Computed values

r²SCAN run on In2IrO6 (P4_2/mnm) finished: rms displacement at 298 K (In, c) = 0.060 Å, rms displacement at 298 K (In, perpendicular to c) = 0.075 Å, rms displacement at 298 K (Ir, c) = 0.050 Å, rms displacement at 298 K (Ir, perpendicular to c) = 0.056 Å, rms displacement at 298 K (O, c) = 0.072 Å, rms displacement at 298 K (O, perpendicular to c) = 0.088 Å
r²SCAN run on SrBiO3 (R-3) finished: field gradient Vzz (Bi) = 6.59 ×10²¹ V/m²
r²SCAN run on Sc2OsGa (P4/mmm) finished: quadrupole coupling size (Os) = 380 MHz, highest NQR line (Os) = 190 MHz
r²SCAN+U run on FeNbF6 (P-1) finished: rms displacement along one axis at 298 K (Fe) = 0.108 Å, rms displacement along one axis at 298 K (Nb) = 0.099 Å, rms displacement along one axis at 298 K (F) = 0.145 Å
r²SCAN with HSE06 band edges run on TmAcWO6 (P312), Gd substituting for Ac, at the defect's most favorable μ limit finished: formation energy with Fermi level at valence band top (charge +1) = -0.14 eV, formation energy with Fermi level at valence band top (charge 0) = 0.86 eV
r²SCAN+SOC run on Au2MnIn (P2/m) finished: orbital moments (spins along [1 0 −0.11], Au) = 0.019 μB, orbital moments (spins along [1 0 −0.11], Mn) = -0.008 μB, orbital moments (spins along [1 0 −0.11], In) = -0.003 μB, orbital moments (spins along b, Au) = 0.019 μB, orbital moments (spins along b, Mn) = -0.009 μB, orbital moments (spins along b, In) = -0.003 μB
r²SCAN run on Hf2IrSi2 (Immm) finished: quadrupole coupling size (Ir) = 218 MHz, highest NQR line (Ir) = 109 MHz, field gradient Vzz (Si) = 2.50 ×10²¹ V/m², field gradient's asymmetry (Si) = 0.46
r²SCAN run on KFeIrO6 (C2), 193Ir Mössbauer spectrum finished: quadrupole splitting (Ir) = -3.65 mm/s, field gradient Vzz (Ir) = -20.8 ×10²¹ V/m², field gradient's asymmetry (Ir) = 0.93
r²SCAN+rVV10 run on K5OBr2 (P21/m) finished: net magnetic moment = 0.00 μB/atom
r²SCAN run on Nb6FeP2 (P-62m) finished: Curie Weiss temperature = -111 K
r²SCAN run on Ba5B4O10F2 (C2/c), for T = 300 K finished: four phonon percent of heat carrying phonons scattering = 12, tunnelling percent of conductivity = 47
HSE06+SOC run on YInSe2 (R-3m) finished: undoped Seebeck coefficient (600 K) = 484 μV/K, undoped Seebeck coefficient (900 K) = 300 μV/K
r²SCAN+SOC run on BaYCuTe2S (Cmcm) (remark: The undoped crystal's own electrons and holes change the coefficient by 10 μV/K or more up to 10¹⁹ per cm³ at 900 K, and the second set's often at heavier doping and lower temperature too. Those values hang on the gap, and on giving electrons and holes the same relaxation time. r2SCAN usually makes a gap too narrow. HSE06 gives these bands a gap of 1.06 eV) finished: undoped Seebeck coefficient with scattering by density of states (300 K) = -262 μV/K
r²SCAN+SOC run on TiVCo2 (P4/mmm) finished: orbital moments (spins along c, Ti) = -0.013 μB
r²SCAN run on Cr2Pt9Au (P4/mmm), 197Au Mössbauer spectrum finished: quadrupole splitting (Au) = 0.48 mm/s, field gradient Vzz (Au) = 4.56 ×10²¹ V/m², field gradient's asymmetry (Au) = 0.00
r²SCAN+SOC run on Pd6PtAg (P4/mmm) finished: orbital moments (spins along c, Pt) = 0.160 μB, orbital moments (spins along a, Pt) = 0.245 μB
r²SCAN+SOC run on Sr2Zn2As3 (C2/m), electrons (remark: The undoped crystal's own electrons and holes change the coefficient by 10 μV/K or more up to 10¹⁹ per cm³ at 600 K and up to 10²⁰ at 900 K, and the second set's often at heavier doping and lower temperature too. Those values hang on the gap, and on giving electrons and holes the same relaxation time. r2SCAN usually makes a gap too narrow. HSE06 gives these bands a gap of 0.65 eV) finished: Seebeck coefficient at 300 K (doping 1e+21 per cm³) = -6 μV/K
r²SCAN+rVV10 run on niobium triiodide (NbI3) (C2/c) finished: mean Bader basin volume (Nb) = 15.8 Å³, mean Bader basin volume (I) = 43.2 Å³
r²SCAN+rVV10 shifted to the HSE06 gap run on Pb2PuCl8 (C2/m) finished: refractive index at long wavelengths = 2.01, electronic permittivity = 4.04, refractive index at 589 nm = 2.11, birefringence at long wavelengths = 0.127, birefringence at 589 nm = 0.178, onset of direct absorption at 1 per μm = 2.30 eV
r²SCAN+SOC run on zinc sulphide (ZnS) (P3m1), holes finished: Seebeck coefficient at 300 K (doping 1e+18 per cm³) = 558 μV/K, Seebeck coefficient at 300 K (doping 1e+19 per cm³) = 362 μV/K, Seebeck coefficient at 300 K (doping 1e+20 per cm³) = 186 μV/K, Seebeck coefficient at 300 K (doping 1e+21 per cm³) = 63 μV/K
r²SCAN with HSE06 band edges run on n = 2 Ruddlesden–Popper Sr3Ti2O7, Ti interstitial, at the defect's most favorable μ limit (remark: further charges may be stable) finished: formation energy with Fermi level at valence band top (charge +2) = -3.93 eV, formation energy with Fermi level at valence band top (charge +1) = -0.49 eV, formation energy with Fermi level at valence band top (charge 0) = 2.94 eV
HSE run on YTa6Cl18 (R-3) finished: theoretical least direct gap = 0.71 eV
r²SCAN run on Sc2RhPuO8 (Cmmm) finished: mean electron effective mass = 7.40 m_e
r²SCAN+rVV10 with HSE06 band edges run on I-42m Zr3GeO8(001) on P63mc CdS(11-20) finished: valence offset (film less substrate) = -1.86 eV, conduction offset (film less substrate) = 1.66 eV
r²SCAN run on Nb2IrAu (P4/mmm), 197Au Mössbauer spectrum finished: quadrupole splitting (Au) = -2.42 mm/s, field gradient Vzz (Au) = -22.8 ×10²¹ V/m², field gradient's asymmetry (Au) = 0.00
r²SCAN+rVV10 run on C2H4Cl2HgN4 (P2_1/c) finished: field gradient Vzz (Hg) = -44.7 ×10²¹ V/m², field gradient's asymmetry (Hg) = 0.16, quadrupole coupling size (Hg) = 418 MHz, highest NQR line (Hg) = 210 MHz
r²SCAN run on CsErP2O7 (P21/c), at 300 K finished: median free path (heat carriers) = 7.3 nm
r²SCAN run on Sc2N (R-3m) finished: states at the Fermi level = 0.54 per eV per atom
HSE run on melt-quenched amorphous Sr20Ti20O60, missing O atom (remark: this method missed its lab check; a learned potential made the glass; only 2 of 6 sites gave a value) finished: standard deviation over sites of the vertical level above valence band (charge -1 to 0) = 0.09 eV
r²SCAN run on RbUIrO6 (Imma), 193Ir Mössbauer spectrum finished: quadrupole splitting (Ir) = 3.23 mm/s, field gradient Vzz (Ir) = 20.9 ×10²¹ V/m², field gradient's asymmetry (Ir) = 0.05
r²SCAN+U run on MgCo3FeO8 (C2/m) finished: elastic constant (C15) = -0.4 GPa, elastic constant (C25) = -4.4 GPa
r²SCAN run on Ag3AuF6 (P2_1/c) finished: field gradient Vzz (Au) = -25.3 ×10²¹ V/m², field gradient's asymmetry (Au) = 0.08, quadrupole coupling size (Au) = 335 MHz, highest NQR line (Au) = 168 MHz